With r²SCAN, we obtain for a (10-10)-oriented rhombohedral AcOH surface in R-3m (d_slab = 4.8 Å) an electron affinity (EA) of 1.76 eV.